First-principles data

the (011) Ca2Pd2Ag surface (Immm) (Ca termination above Pd) was studied in r²SCAN, where its E_vac − EF equals 3.04 eV. Within r²SCAN with HSE06 band edges, a substitutional vanadium impurity at the Ga site in InGa7N8 (Cm) (Wyckoff position 4b at (0.25, 0.25, 0.5)) (remark: further charges may be stable) is found to have an unpaired electron number in the q = +2 state of 0.00, an unpaired electron number in the q = +1 state of 1 and an unpaired electron number in the q = 0 state of 2. Within r²SCAN+rVV10, the (001) In4As3P surface (Pmm2) (a half-occupied layer of In termination above 2 As, from the bulk band edges) is found to have an electron affinity χ of 4.42 eV. H in an interstitial position (H_i) in Li2Mg2(SO4)3 (Pbcn) was studied in HSE, where its (+1/-1) CTL above the VBM equals 4.35 eV and its (+1/-1) CTL below the CBM equals 3.42 eV. TlTaOBr2Cl2 (C2) was studied in r²SCAN+rVV10, where its exfoliation energy normalised by in-plane area equals 15.0 meV/Å^2, its E_exfoliation equals 63 meV per atom and its ionization potential of the 2D sheet equals 7.16 eV. the (100) Ba2CaCoV2F14 surface (C2/c) (a half-occupied layer of F termination above Ba) was studied in r²SCAN+U, where its local moment on the vanadium atoms nearest the surface equals 1.51 μ_B and its local moment on the cobalt atoms nearest the surface equals 2.62 μ_B. Within HSE, a H self-interstitial (H_i) in NaBr·2H2O (P21/c) is found to have a (+1/-1) CTL above the VBM of 3.61 eV and a (+1/-1) CTL below the CBM of 2.13 eV. Within r²SCAN, the (331) cubic indium germanate surface (O termination above O and In3GeO4 and, on the other side, 2 O termination above O) is found to have an avg. surface energy γs of 1.54 J/m2 and a mean direction-averaged surface stress (tensile positive) of 3.6 N/m. Within r²SCAN, the (10-10) Zr2NiAs2 surface (P63/mmc) (As (out of Zr2As) termination above 2 Zr (out of Zr2As) and Ni2As2) is found to have a surface energy γ of 1.55 J/m2. Within r²SCAN+rVV10, a small hole polaron in Ra2SrSe3 (P-3m1) is found to have a polaron stabilization energy of 0.05 eV, a level position above the VBM of 0.50 eV and a structural distortion energy ΔE_dist of 0.45 eV. Within r²SCAN+rVV10, a configurationally random alloy of As2S2.625O0.375 (P21/c) is found to have a ΔH_mix of 40.4 meV per atom, an Ω (regular solution model) of 0.616 eV per shared site, a theoretical density of 3.22 g/cm^3 and a relative excess volume V^E/V_Vegard of 9.5 %. Within r²SCAN, YAsS (Pnma) is found to have a NN As–As separation of 2.54 Å and a distance between the nearest yttrium and sulfur atoms of 2.79 Å. the (010) Y4Mg2C surface (Cmmm) (Mg termination above Y) was studied in r²SCAN, where its surface relaxation Δz of the outer Mg atoms (relative to the slab center, outward positive) equals -0.28 Å. the (010) Y2FeCrO6 surface (P21/c) (2 O termination above Y) was studied in r²SCAN+U, where its surface energy γ equals 1.55 J/m2. The (001) facet of β-K2SO4-type rubidium tetrachlorocobaltate(II) (Rb termination above 2 Cl, pattern: 2 of 2 that end so, from the bulk band edges) was studied in r²SCAN+U+rVV10, where its ionization potential (IP) equals 6.15 eV. the (001) TaSn2 surface (Fddd) (Sn termination above Ta) was studied in r²SCAN, where its E_vac − EF equals 4.38 eV. Within r²SCAN, vacancy-mediated B diffusion on the C sublattice in 3C-silicon carbide (F-43m) (charge state +1) is found to have an E_mig for 3D diffusion of 5.63 eV and a peak energy of the highest guest-atom jump of 4.07 eV. Within r²SCAN+rVV10 with HSE06 band edges, Te vacancy in AgBi3Te5 (C2/m) (site 4i at 0.34 0 0.76, in the growth that favours it most) (remark: further charges may be stable) is found to have an E_f(q = +2, EF = E_VBM) of 1.11 eV, an E_f(q = +1, EF = E_VBM) of 1.46 eV and an E_f(q = 0, EF = E_VBM) of 1.41 eV. Within r²SCAN+rVV10, NpSe2Br2 (C2/m) is found to have a single-layer electron affinity of 5.25 eV, a vertical distance between the top and bottom atoms of a layer of 4.30 Å, a bulk interlayer spacing of 6.51 Å and a closest atomic contact between neighboring layers of 3.53 Å. The (201) surface of CaAlB3O7 (Cmme) (ending in O over 2 B, half a plane of Ca, 2 O and 2 O, from the bulk band edges) was studied in HSE, where its electron affinity χ equals 0.24 eV. A vacant Ag site (Vac_Ag) in Ag2CuAsO4 (P1) (1a site, fractional coordinates 0.17, 0.75, 0.53, growth limit where the defect forms most readily) was studied in r²SCAN with HSE06 band edges (remark: further charges may be stable), where its E_f(q = -1, EF = E_VBM) equals 1.23 eV. Within HSE, the (101) Ba8Bi4OF2 surface (I4/mmm) (Ba termination above Bi, Ba and F, from the bulk band edges) is found to have an electron affinity χ of 1.64 eV. Within r²SCAN with HSE06 band edges, interstitial B in Al4B6O15 (R3) (remark: further charges may be stable) is found to have an unpaired electron number in the q = +3 state of 0.00, an unpaired electron number in the q = +1 state of 0.00, an unpaired electron number in the q = 0 state of 1, an unpaired electron number in the q = -1 state of 0.00 and an unpaired electron number in the q = -3 state of 0.00. Within r²SCAN, a Cu–Mg defect pair (Cu_i–Mg_Si) in alpha-quartz silicon dioxide (remark: Mg_Si–Cu_i(0) can rearrange into a lower defect; Mg_Si–Cu_i can rearrange into a lower defect) is found to have a (0/-1) CTL above the VBM of 3.11 eV.